Simulation summary

## BN (space group F-43m), Ti on B's site, charge -1, spin 1, about Td symmetry, nucleus: B with 4 N at 1.56 to 1.57 Å, 4.42 Å from the atom with the most spin, mean of 24 alike
r2SCAN on HSE06 geometries results
e²qQ/h for ¹¹B: -0.07 MHz
atomic spin population (Voronoi partitioning): 0.002 electrons

## single Cl atom inserted into amorphous Al₆₀Ti₄₀, in one cell, at the highest saddle of the easiest endless path, with nearby atoms Ti 2.29, Ti 2.30, Ti 2.32, Al 2.39, Al 2.40 Å away
r²SCAN results
remark: a learned potential made the glass; no mode is imaginary here, as the unstable one also moves the host
ν_min of the three Cl modes (host fixed): 208 cm^-1
median of the three chlorine vibration frequencies in the frozen-host approximation: 289 cm^-1
ω_max of the three Cl vibrational modes in the frozen-host approximation: 386 cm^-1

## gallium mononitride, F-Sn pair (Fᵢ–Sn_Ga), charge +1, spin 1/2, about C1 symmetry, nucleus: F with 1 Ga at 1.90 Å, 1 N at 2.16 Å and 1 Sn at 2.23 Å, part of the defect, 2.16 Å from the atom with the most spin
r2SCAN on HSE06 geometries results
remark: in a test radical the isotropic part was over 25% off the all-electron value
Fermi contact hyperfine constant for ¹⁹F: 330 MHz
anisotropic ¹⁹F hyperfine constant b (A∥ = a + 2b): 121 MHz

## bare Si0.5Ge0.5(100), with buckled dimers (p(2×2)), O atom (bonded to C, and to Si of the surface) of intact adsorbed CO2, coverage 0.82 per nm²
r2SCAN ΔSCF on r2SCAN+rVV10 geometries results
remark: not checked against measurements; one random arrangement of the alloy
ΔBE(O 1s) vs. O bonded to C in CO₂(g): -4.91 eV
ΔBE_initial(O 1s) vs. O bonded to C in CO₂(g): -1.01 eV
screening contribution to the O 1s binding energy shift with respect to O bound to C in gaseous CO₂: -3.90 eV

## CH₃OH* → CH₃O* + H* on Hf/N-terminated HfN(100)
rev-vdW-DF2 results
remark: not checked against measurements
energy change of the surface reaction, each species adsorbed on its own: -1.38 eV

## baddeleyite-type hafnium(IV) oxide, Si-Si pair (Si_Hf–Si_Hf), charge +1, spin 1/2, about C1 symmetry, nucleus: Hf with 7 O at 2.03 to 2.27 Å, 3.39 Å from the atom with the most spin
PBEsol on HSE06 geometries results
remark: the isotropic part lacks core polarization
isotropic hyperfine coupling constant of ¹⁷⁷Hf: -6.79 MHz
axial part (A∥ − A_iso)/2 of the ¹⁷⁷Hf hyperfine tensor: 0.80 MHz

## Rh(100) slab, initially bare, with S surface coverage of 10.5 atoms per square nanometre, simulation cell with a 1.15 nm² cross-section parallel to the surface
r2SCAN+rVV10 results
remark: a rebuilt layer, which a real surface needn't reach; its electronic state is in doubt; r2SCAN+rVV10's magnetism here may be an artefact
mean Bader charge before modification of surface Rh bonded to 2 S of the added atoms: -0.02 e
mean QTAIM (Bader) atomic charge of surface Rh in the modified surface, 2 added S attached: 0.15 e
initial mean bond distance to back-bonded Rh neighbors, intact bonds, for surface Rh that takes up 2 added S: 2.657 angstrom
average length of the unbroken Rh–Rh back bonds after surface modification, for surface Rh atoms with 2 added S attached: 2.730 angstrom

## germanium, H-Bi pair (Hᵢ–Bi_Ge), at the measured lattice, charge 0, atom: Bi with 4 Ge at 2.69 to 3.02 Å, part of the defect
HSE06 ΔSCF on r2SCAN geometries results
remark: such values missed their lab check, which had only other elements; one k-point can split like atoms by about 0.3 eV; the frozen core may make Bi's shifts too large
Bi 4f XPS chemical shift vs. Bi on the Ge site (q = +1): -0.66 eV

## the reaction TaF5* → TaF4* + F* on Si-terminated TaSi2(10-12) precovered with 7.9 Cl per nm², 1.53 nm² cell
rev-vdW-DF2 results
remark: the surface itself rearranges; counts from the reactant's rearranged layer; the top may be too high, as its layer is in a higher form than the reactant's; may include a further rebuilding of the surface
Ta-F bond length in the transition state (breaking bond): 2.59 angstrom
modulus of the imaginary harmonic frequency of the transition structure on a rigid slab: 51 cm^-1
net Bader charge of the adsorbate at the transition state: -0.60 e
change in forward activation energy on including zero-point energy: 0.00 eV

## reaction of PtF₅I with HI to form PtF₄I₂ and HF in the gas phase
transition-state theory with Eckart tunneling on PBE0-D3(BJ)//ωB97X-D3(BJ) results
remark: the same calculation in ωB97M-V missed its lab check on rates; in ωB97M-V at 300 °C it's limited by collisions, so only an upper bound; a lower saddle may exist; one step's saddle wasn't found in DFT; overstated, as the saddle lies below the reactants; strong spin-orbit coupling is left out
base-10 logarithm of the limiting high-pressure rate constant k∞ in cm³ molecule⁻¹ s⁻¹ at 100 °C: -9.7
base-10 logarithm of the limiting high-pressure rate constant k∞ in cm³ molecule⁻¹ s⁻¹ at 200 °C: -9.6
base-10 logarithm of the limiting high-pressure rate constant k∞ in cm³ molecule⁻¹ s⁻¹ at 300 °C: -9.6
base-10 logarithm of the limiting high-pressure rate constant k∞ in cm³ molecule⁻¹ s⁻¹ at 400 °C: -9.5

## niobium disilicide (space group P6₂22), In in solid solution, rich limits from the elemental reference phases or the onset of spontaneous vacancy formation, neglecting secondary compound phases
PBEsol on r2SCAN geometries results
remark: the same calculation in r2SCAN missed its lab check
equilibrium Ea for Si-vacancy-assisted diffusion from the ground-state site, Nb-rich: 2.48 eV
equilibrium activation energy Q for diffusion via Si vacancies in the Si-rich limit, measured from its lowest-energy site: 3.46 eV

## β-Si3N4(0001) with 6.0 F and 6.0 NH per nm², etch step (*N)SiF3 + HF(g) + HF(g) → *NH + HF(g) + SiF4(g) (HF breaking the last Si-N back bond, with a second HF as the proton's relay; once the site has reacted with 2 HF), 1.50 nm² cell
r2SCAN+rVV10 results
remark: not checked against measurements
coadsorption energy E_coads of both reactant molecules (negative = bound): -0.93 eV
reaction energy ΔEr (free reactants → free products): -0.77 eV
energy change on forming the adsorbed products from the separated reactants: -1.46 eV
product desorption energy (total for both gas molecules): 0.69 eV